Computed values

Hf-Rh-Zn-Al compound HfRh₄Zn₂Al [#123] by BEEF-vdW → density of states within about 0.4 eV of the Fermi level 0.261 states/eV per atom
Sr-Ca-Mg compound Sr₁₄CaMg [#123], neutral point defect V_Sr (site 5 of 5), 32-atom cell by HSEsol → density of states within about 0.4 eV of the Fermi level 1.065 states/eV per atom
Fe-Co-Ni-Al compound FeCoNiAl [#216], neutral point defect Al_Fe, 32-atom cell by r2SCAN → density of states within about 0.4 eV of the Fermi level 0.539 states/eV per atom, spin polarisation near the Fermi level -50.85 %, net spin moment of the cell 39.15 μB, largest spin moment on one atom 3.179 μB
ScRhCoSi2 [I-4m2], neutral Si-on-Co antisite, 25-atom cell by MS-B86bl → density of states within about 0.4 eV of the Fermi level 0.450 states/eV per atom